DFT results

Cd2Sn2AsP3 (C2)
functional: r²SCAN
a-axis lattice thermal conductivity at room temperature (r2SCAN, phonon BTE): 12.68 W/(m K)
κL along b at room temperature (r2SCAN, phonon BTE): 11.35 W/(m K)
lattice thermal conductivity along [001] at room temperature obtained by solving the BTE with r2SCAN force constants: 12.57 W/(m K)
MFP below which phonons contribute 50% of κ_lat at room temperature (r²SCAN, BTE): 332.8 nm
mean κ_lat at room temperature with no phonon–isotope scattering (r2SCAN phonon BTE): 12.58 W/(m K)
four-phonon (4ph) share of scattering among the phonons responsible for heat transport at room temperature from the Peierls–Boltzmann equation in r2SCAN: 16.2 %

orthorhombic BrInO (Pmmn)
functional: r2SCAN+rVV10
a-axis lattice thermal conductivity at room temperature (r2SCAN, phonon BTE): 6.94 W/(m K)
κL along b at room temperature (r2SCAN, phonon BTE): 6.72 W/(m K)
lattice thermal conductivity along [001] at room temperature obtained by solving the BTE with r2SCAN force constants: 0.66 W/(m K)
MFP below which phonons contribute 50% of κ_lat at room temperature (r²SCAN, BTE): 12.6 nm
mean κ_lat at room temperature with no phonon–isotope scattering (r2SCAN phonon BTE): 4.80 W/(m K)
four-phonon (4ph) share of scattering among the phonons responsible for heat transport at room temperature from the Peierls–Boltzmann equation in r2SCAN: 23.4 %